SnCaAu2S3Te [Cm, No. 8] by r²SCAN (remark: without LO-TO splitting) → highest zone-center phonon frequency 368 cm-1
GaAsO4 [I-4] by PET-OMat-S (machine-learned potential) → shear modulus (Hill average) 17.47 GPa, Young's modulus (Hill average) 42.32 GPa, elastic constant C11 50.90 GPa, elastic constant C12 -2.15 GPa, elastic constant C13 21.00 GPa, elastic constant C33 43.00 GPa
Sc3Ru2Au [P4/mmm] by SevenNet-0 (machine-learned potential) (remark: without LO-TO splitting) → highest zone-center phonon frequency 237 cm-1
AuKCs3I2Cl [Pm, No. 6] by AK13 (remark: doubtful) → hole mass (harmonic mean over directions) 3.097 m_e